DFT results

formula; space group; method; result
Zr5Si3; I4/mcm; r²SCAN; "states at the Fermi level per eV per atom of its element (Zr 4d) 0.65; states at the Fermi level per eV per atom of its element (Si 3p) 0.12"
La4MgAg5; P4/mmm; r²SCAN; "states at the Fermi level per eV per atom of its element (La 5d) 1.43; states at the Fermi level per eV per atom of its element (La 4f) 0.13; states at the Fermi level per eV per atom of its element (Ag 4d) 0.078"
Zr5Ga3O; P63/mcm; r²SCAN; "states at the Fermi level per eV per atom of its element (Zr 4d) 0.79; states at the Fermi level per eV per atom of its element (Ga 4s) 0.008; states at the Fermi level per eV per atom of its element (Ga 4p) 0.21; states at the Fermi level per eV per atom of its element (O 2p) 0.11"
Zr6Pd5Cu; P-1; r²SCAN; "states at the Fermi level per eV per atom of its element (Zr 4d) 1.09; states at the Fermi level per eV per atom of its element (Pd 4d) 0.22; states at the Fermi level per eV per atom of its element (Cu 3d) 0.14"
Y5Ni6; Cmmm; r²SCAN; "states at the Fermi level per eV per atom of its element (Y 4d) 0.62; states at the Fermi level per eV per atom of its element (Ni 3d) 0.53"
BaZn3Ga4; P4/mmm; r²SCAN; "states at the Fermi level per eV per atom of its element (Ba 5d) 0.59; states at the Fermi level per eV per atom of its element (Zn 3d) 0.014; states at the Fermi level per eV per atom of its element (Ga 4s) 0.054; states at the Fermi level per eV per atom of its element (Ga 4p) 0.40"
Mg2Ni12Si7; P-6; r²SCAN; "states at the Fermi level per eV per atom of its element (Ni 3d) 0.45; states at the Fermi level per eV per atom of its element (Si 3p) 0.41"
CuInZrTe3; Pnma; r2SCAN+rVV10; "states at the Fermi level per eV per atom of its element (Cu 3d) 0.006; states at the Fermi level per eV per atom of its element (In 5s) 0.009; states at the Fermi level per eV per atom of its element (In 5p) 0.004; states at the Fermi level per eV per atom of its element (Zr 4d) 0.083; states at the Fermi level per eV per atom of its element (Te 5s) 0.001; states at the Fermi level per eV per atom of its element (Te 5p) 0.012"
TiZnSb; P4/nmm; r²SCAN; "states at the Fermi level per eV per atom of its element (Ti 3d) 0.98; states at the Fermi level per eV per atom of its element (Zn 3d) 0.007; states at the Fermi level per eV per atom of its element (Sb 5s) 0.006; states at the Fermi level per eV per atom of its element (Sb 5p) 0.086"
FePd3As2; C2/m; r²SCAN; "states at the Fermi level per eV per atom of its element (Fe 3d) 0.50; states at the Fermi level per eV per atom of its element (Pd 4d) 0.21; states at the Fermi level per eV per atom of its element (As 4s) 0.038; states at the Fermi level per eV per atom of its element (As 4p) 0.18"
MnAgZn; P4/nmm; r²SCAN; "states at the Fermi level per eV per atom of its element (Mn 3d) 0.53; states at the Fermi level per eV per atom of its element (Ag 4d) 0.038; states at the Fermi level per eV per atom of its element (Zn 3d) 0.009"
PdRh2Te4; C2/m; r²SCAN; "states at the Fermi level per eV per atom of its element (Pd 4d) 0.50; states at the Fermi level per eV per atom of its element (Rh 4d) 0.38; states at the Fermi level per eV per atom of its element (Te 5s) 0.039; states at the Fermi level per eV per atom of its element (Te 5p) 0.42"